| compound | symmetry | case | theory | remark | result |
|---|---|---|---|---|---|
| FePt9Ga2 | P4/mmm | neutral Ga-on-Pt antisite (site 3 of 4), 48-atom cell | r²SCAN+rVV10 | not the ground state | D(E) averaged from about 0.4 eV below to about 0.4 eV above E$_F$ 0.543 states/eV per atom; spin polarization near the Fermi level 1.71 %; total magnetization of the cell 20.35 μ_B; maximum site-projected spin moment 3.656 μ_B |
| Cs$_3$BAs$_2$ | C2/c, No. 15 | (110) facet, film thickness 13.5 Å | HSE06 | - | E$_{vac}$ − E$_{VBM}$ 2.78 eV |
| MnFe$_3$Co | - | slab model of the (010) surface, ca. 8 Å thick, in the ordered crystal's own setting, outermost Mn sites occupied by Ni | HSE06 | - | magnetization M 2.59 μB per atom |
| Nb$_4$SnC$_2$P | P$\bar{6}$m2, No. 187 | Al substituting for Sn (AlSn), 1 in every 4 substituted | MS1 | - | D(E) averaged from about 0.4 eV below to about 0.4 eV above E$_F$ 0.407 states/eV per atom |